Calculated properties

| Crystal | Space group | System | Functional | Remark | Vacuum work function [eV] |
|---|---|---|---|---|---|
| MnRh2Al3 | P4/mmm | (101) face, 11.2 Å thin film | hybrid DFT (HSE06) | doubtful | 3.92 |
| Mg3ZnIn2 | P4/mmm | (110) face, 6.7 Å thin film | DFT (r2SCAN) | - | 3.88 |
| MnFeB2 | Amm2 | (010) face, 5.8 Å thin film | DFT (PBEsol) | - | 4.72 |
| LaAuAs | P3m1 | (11-20) surface, 11.0 Å film | DFT (r2SCAN) | - | 4.11 |
| Sc4Ru3Si | P4/mmm | (110) face, 11.4 Å thin film | DFT (r2SCAN) | - | 4.12 |
| MnPd3Ga2 | P4/mmm | (110) surface, 4.4 Å film | DFT (r2SCAN) | - | 4.61 |
| Hf3TaS2Se6 | P2/m | sheet, 2 layers | r2SCAN+SOC | - | 5.03 |
| Sc5Al3 | I4/mmm | (100) surface, 6.5 Å film | hybrid DFT (HSE06) | - | 3.33 |
| Zr2RuPd | P4/mmm | (110) face, 9.1 Å thin film | hybrid DFT (HSE06) | - | 3.99 |
| CaFeIrP2 | I-4m2 | (100) face, 5.8 Å thin film | DFT (r2SCAN) | doubtful: the cells may differ in a second way, such as a distortion that only some of them made, so their differences needn't come from the stated change | 4.10 |
| W7Ag | Cmmm | (010) face, 8.9 Å thin film | r2SCAN+rVV10+SOC | - | 4.84 |
| ScTi5Co6 | Immm | (001) face, 12.6 Å thin film | DFT (r2SCAN) | doubtful | 4.27 |
| Ag3CuIn | Pnma | (100) face, 3.5 Å thin film | r2SCAN+D3(BJ)-ATM | - | 4.18 |
| YIr4Ga6 | I-42m | (001) face, 13.8 Å thin film | MS0 | - | 4.58 |
| PdAgF4 | P21/c | (001) face, 8.4 Å thin film | DFT (r2SCAN) | - | 7.01 |
| Ni2SnSb | P-6m2 | (11-20) face, 5.9 Å thin film | OFR2 | - | 4.46 |
| ErCu2Si2 | I4/mmm | (100) surface, 3.9 Å film | DFT (PBEsol) | - | 4.07 |
| Ag4Zn | C2/m | (100) surface, 9.5 Å film | DFT (PBEsol) | - | 4.13 |
| Au4Al3 | I4/mmm | (110) face, 12.2 Å thin film | optB86b-vdW | - | 4.81 |
| Ba2Zn | I4/mcm | (101) face, 5.5 Å thin film | DFT (LDA) | - | 0.86 |
| HfCuGeSi | P4/nmm | (101) face, 10.3 Å thin film | DFT (PBEsol) | - | 4.90 |
| YAsSe | Pnma | (010) surface, 9.6 Å film | DFT (PBEsol) | - | 4.68 |
| ZrPd2In | P4/mmm | (110) face, 7.2 Å thin film | DFT (PBEsol) | - | 4.27 |
| FeRhNi2 | I4/mmm | (100) face, 3.6 Å thin film | DFT (r2SCAN) | - | 4.70 |